r2SCAN+D3 gives XeCl2 (space group I4/mmm) a mass per unit volume of 2.58 g/cc and a decomposition energy ΔE_d (compound minus competing phases) of 46 meV per atom.

r2SCAN predicts that AcTc2Ru2Ge2 (space group Cmmm) has a mass per unit volume of 10.18 g/cc, a decomposition energy ΔE_d (compound minus competing phases) of 16 meV per atom, a cohesive energy of 5.69 eV per atom and a N(E_F) of 0.31 per eV per atom.

r2SCAN gives LiPt2Bi3 intermetallic (space group R3m, rhombohedral) a mass per unit volume of 11.85 g/cc, a decomposition energy ΔE_d (compound minus competing phases) of 29 meV per atom, a cohesive energy of 3.65 eV per atom and a N(E_F) of 0.46 per eV per atom.

r2SCAN+rVV10 predicts that TiMoO10P2 (space group P4/n, tetragonal) has a mass per unit volume of 3.82 g/cc and a cohesive energy of 5.85 eV per atom.

r2SCAN gives LaAgOTe (space group P4/nmm, tetragonal) a mass per unit volume of 7.24 g/cc, a decomposition energy ΔE_d (compound minus competing phases) of -13 meV per atom and a cohesive energy of 5.09 eV per atom.

r2SCAN gives TlAg2RhF6 (thallium silver rhodium fluoride) (space group R-3, rhombohedral) a mass per unit volume of 6.77 g/cc and a cohesive energy of 3.46 eV per atom.

PBEsol predicts that Th3PtCd5 intermetallic (space group P-62m, hexagonal) has a mass per unit volume of 11.15 g/cc and a N(E_F) of 0.58 per eV per atom.

r2SCAN+rVV10 gives Na2GeTe3 (space group Cmc21) a mass per unit volume of 3.87 g/cc, a decomposition energy ΔE_d (compound minus competing phases) of 94 meV per atom and a cohesive energy of 2.86 eV per atom.

r2SCAN predicts that BaN3Cl (space group P21/m, monoclinic) has a mass per unit volume of 3.67 g/cc, a decomposition energy ΔE_d (compound minus competing phases) of 17 meV per atom and a cohesive energy of 4.62 eV per atom.

r2SCAN gives Li2MgGe3 (lithium magnesium germanide) (space group P2/m, monoclinic) a mass per unit volume of 4.22 g/cc, a decomposition energy ΔE_d (compound minus competing phases) of 118 meV per atom, a cohesive energy of 2.92 eV per atom and a N(E_F) of 0.26 per eV per atom.

PBEsol predicts that PbNb2CCl2 (space group P-3m1) has a mass per unit volume of 6.75 g/cc and a N(E_F) of 0.36 per eV per atom.

r2SCAN gives BaCaPd intermetallic (space group Pnma, orthorhombic) a mass per unit volume of 4.86 g/cc, a cohesive energy of 3.20 eV per atom and a N(E_F) of 0.393 per eV per atom.

r2SCAN+D4 predicts that w-boron nitride (space group P63mc, hexagonal) has a mass per unit volume of 3.51 g/cc and a decomposition energy ΔE_d (compound minus competing phases) of 49 meV per atom. When it is measured, the density is 3.48 g/cm³ (wurtzite, 300 K).

r2SCAN gives RhPtZn2 intermetallic (space group Fm-3m, cubic) a mass per unit volume of 13.06 g/cc, a decomposition energy ΔE_d (compound minus competing phases) of -20 meV per atom, a cohesive energy of 4.10 eV per atom and a N(E_F) of 0.30 per eV per atom.

r2SCAN+rVV10 gives Hf3Zr3CoTe2 (hafnium zirconium cobalt telluride) (space group P-62m, hexagonal) a mass per unit volume of 10.10 g/cc, a decomposition energy ΔE_d (compound minus competing phases) of 74 meV per atom, a cohesive energy of 5.85 eV per atom and a N(E_F) of 0.57 per eV per atom.

vdW-DF-cx predicts that BaCdS2 (space group Cmc21) has a mass per unit volume of 4.93 g/cc.

r2SCAN predicts that AuRhO2 (space group P63/mmc) has a mass per unit volume of 10.85 g/cc, a decomposition energy ΔE_d (compound minus competing phases) of 58 meV per atom and a cohesive energy of 4.30 eV per atom.

r2SCAN+rVV10 gives potassium germanium bromide (KGeBr3) (space group R-3, rhombohedral) a mass per unit volume of 3.27 g/cc and a cohesive energy of 3.00 eV per atom.

r2SCAN gives NaSbSe2 (space group Fd-3m, cubic) a mass per unit volume of 4.89 g/cc, a decomposition energy ΔE_d (compound minus competing phases) of 37 meV per atom and a cohesive energy of 2.89 eV per atom. In the lab, NaSbSe2 (β, NaCl type, high-temperature modification, Fm-3m) shows a density of 4.68 g/cm³ (directly measured, not X-ray density).

LDA gives ScIn intermetallic (space group P4/mmm, tetragonal) a mass per unit volume of 6.40 g/cc and a N(E_F) of 0.96 per eV per atom.

r2SCAN+rVV10 gives NaMg3N (sodium magnesium nitride) (space group P63/mmc, hexagonal) a mass per unit volume of 1.86 g/cc, a decomposition energy ΔE_d (compound minus competing phases) of 311 meV per atom, a cohesive energy of 2.44 eV per atom and a N(E_F) of 0.28 per eV per atom.

r2SCAN+rVV10 predicts that Pb2SICl (space group Pnma, orthorhombic) has a mass per unit volume of 6.36 g/cc, a decomposition energy ΔE_d (compound minus competing phases) of 27 meV per atom and a cohesive energy of 3.31 eV per atom.

r2SCAN+rVV10 predicts that BiGeNbO6 (space group P312, trigonal) has a mass per unit volume of 6.90 g/cc, a decomposition energy ΔE_d (compound minus competing phases) of 68 meV per atom and a cohesive energy of 5.52 eV per atom.

r2SCAN predicts that Na2ZnTiO4 (space group P2/c) has a mass per unit volume of 4.36 g/cc, a decomposition energy ΔE_d (compound minus competing phases) of 32 meV per atom and a cohesive energy of 4.83 eV per atom.